AlN(0001) slab with three F adatoms per four first-layer Al atoms, surface Al atom (bonded to 3 N and F; 1.8 Å below the adsorbate-free surface's top heavy atom) beside intact adsorbed EtSH, coverage 1.00 × 10¹⁴ cm⁻²; r²SCAN ΔSCF on r²SCAN+rVV10 geometries (remark: its lab check passed, but had no case like this; the slab has an unscreened polarization field; the slab's own field lowers the top's lines by roughly 0.55 eV against the substrate's; a bond of the surface opens); Al 2p3/2 chemical shift referenced to the substrate's own Al 2p3/2 line 0.85 eV; initial-state contribution to the Al 2p3/2 core-level shift relative to the substrate peak 0.56 eV
clean α-Al2O3(0001), surface Al atom (bonded to 3 O, and to F of the adsorbate; 0.3 Å above the adsorbate-free surface's top heavy atom; Al-O 1.71 to 1.74 Å, Al-adsorbate F 1.78 Å) beside intact adsorbed SF4, coverage 0.73 × 10¹⁴ cm⁻²; PBEsol ΔSCF on r²SCAN+rVV10 geometries (remark: its lab check passed, but had no case like this; partly dissociated, with a bond stretched by over 18%; at best metastable, as a reacted form is lower); Al 2p3/2 chemical shift referenced to the substrate's own Al 2p3/2 line 0.06 eV
OH-terminated amorphous Ta2O5 (4.7 OH nm⁻²), Al atom (in C4H10Al; bonded to 2 C, and to 2 O of the surface) of the adsorbed product of the step O-H* + AlEt3 → O-AlEt2* + C2H6, coverage 0.79 × 10¹⁴ cm⁻²; PBEsol ΔSCF on r²SCAN+rVV10 geometries (remark: not checked against measurements; one small patch, and a learned potential made the glass; the surface is metastable, as it has a lower form; the product may have lower forms); Al 2p3/2 binding energy shift with respect to Al bound to 3 C in gas-phase triethylaluminum -1.95 eV
gaseous trihydrido(trimethylamine)aluminium (AlH3(NMe3)), Al atom (bonded to 3 H and N), isolated molecule; all-electron r²SCAN ΔSCF on r²SCAN+rVV10 geometries (remark: its lab check passed, but lacked some of these elements); shift in Al 2p3/2 core ionisation energy relative to aluminum attached to 3 Cl in AlCl3 gas -4.02 eV
clean (0001) surface of cobalt, Al atom (in C2H6Al; bonded to 2 C, and to 3 Co of the surface) of the adsorbed product of the step AlMe3 → AlMe2* + Me*, coverage 1.19 × 10¹⁴ cm⁻²; r²SCAN ΔSCF on r²SCAN+rVV10 geometries (remark: not checked against measurements; the product may have lower forms); core-level Al 2p3/2 binding-energy shift (relative to Al bonded to 3 C in gaseous AlMe3, after adding the adsorbate-free surface's work function) -2.14 eV; initial-state part of the Al 2p3/2 shift (relative to Al bonded to 3 C in gaseous AlMe3, after adding the adsorbate-free surface's work function) 1.09 eV; final-state (screening) part of the Al 2p3/2 shift (relative to Al bonded to 3 C in gaseous AlMe3, after adding the adsorbate-free surface's work function) -3.23 eV
α-cristobalite SiO2(101) with 4.9 single silanols per nm², Al atom (in C3H11AlNO3; bonded to H, O and N, and to O of the surface) of the adsorbed product of the step O-AlH2(NMe3)* + O3 → O-AlH(NMe3)(OOOH)* (earlier: AlH3(NMe3) binds at O-H and loses H as H2), coverage 0.61 per nm²; PBEsol ΔSCF on r²SCAN+rVV10 geometries (remark: not checked against measurements; the product may have lower forms); core-level Al 2p3/2 binding-energy shift (relative to Al bonded to 3 H and N in gaseous AlH3(NMe3)) 1.40 eV
pristine β-Ga2O3(010), Al atom (in C2H6Al; bonded to 2 C, and to 2 O of the surface) of reacted AlMe3 (split into C2H6Al (on Ga and O) and CH3 (on Ga)), coverage 0.73 × 10¹⁴ cm⁻²; r²SCAN ΔSCF on r²SCAN+rVV10 geometries (remark: not checked against measurements; the surface is metastable, as it has a lower form; other products may be lower); Al 2p3/2 XPS binding energy relative to that of Al with 3 C neighbours in trimethylaluminium vapour 0.77 eV; ΔBE_initial(Al 2p3/2) vs. Al bonded to 3 C in gas-phase AlMe3 2.06 eV; final-state (screening) contribution to the Al 2p3/2 core-level shift relative to Al bonded to 3 C in gaseous AlMe3 -1.29 eV
RuAl(110) (clean surface), surface Al atom (bonded to 6 Ru and 4 Al, and to 2 C of the adsorbate; 0.2 Å below the adsorbate-free surface's top heavy atom) beside intact adsorbed (benzene)(1,3-cyclohexadiene)ruthenium, coverage 1.00 × 10¹⁴ cm⁻²; r²SCAN ΔSCF on r²SCAN+rVV10 geometries (remark: its lab check passed, but had no case like this; partly dissociated, with a bond stretched by over 18%; at best metastable, as a reacted form is lower); Al 2p3/2 chemical shift referenced to the substrate's own Al 2p3/2 line 0.43 eV; initial-state contribution to the Al 2p3/2 core-level shift relative to the substrate peak 0.47 eV; core-hole screening contribution to the Al 2p3/2 BE shift relative to the substrate signal -0.04 eV